CH3C(C)OH on Ir(100) by rev-vdW-DF2 => Bader charge on the adsorbate (net) -0.10 e, work function change upon adsorption at one adsorbate per 1.19 nm² -0.72 eV, highest harmonic vibrational frequency of the adsorbate 3048 cm⁻¹